compound & space group & functional & T$_c$ obtained by solving the anisotropic Eliashberg equations [K] & measured \\
\hline
La2Pt3Si & Pmm2 & anisotropic Eliashberg theory in PBEsol & 2.1 & - \\
Nb$_3$Mo$_3$Al$_2$ & R32, #155 & anisotropic Eliashberg theory in PBEsol & 9.6 & - \\
SrCa3Cu & P21/m & anisotropic Eliashberg theory in PBEsol & 0.0 & - \\
HoCd$_2$ & P6/mmm, #191 & anisotropic Eliashberg theory in PBEsol & 0.5 & - \\
ZrB & R$\bar{3}$m, #166 & anisotropic Eliashberg theory in PBEsol & 0.0 & ZrB (Fm-3m): superconducting temperature 3.4 K \\
Ag$_3$SiS$_4$ & I$\bar{4}$2m, #121 & anisotropic Eliashberg theory in PBEsol & 4.0 & - \\
ScTi$_4$N$_5$ & C2/m, #12 & anisotropic Eliashberg theory in PBEsol & 4.4 & - \\
La$_3$PtSi$_2$ & Pnma, #62 & anisotropic Eliashberg theory in PBEsol & 0.4 & - \\
MnP-type RhAs & - & anisotropic Eliashberg theory in PBEsol & 0.4 & superconducting temperature 0.58 K (B31) \\
ScHfSn & P6$_3$/mmc, #194 & anisotropic Eliashberg theory in PBEsol & 3.6 & - \\
PdGe2 & Pnnm & anisotropic Eliashberg theory in PBEsol & 0.5 & - \\
ordered Zr$_{0.5}$Ti$_{0.5}$N & R$\bar{3}$m, #166 & anisotropic Eliashberg theory in PBEsol & 8.9 & - \\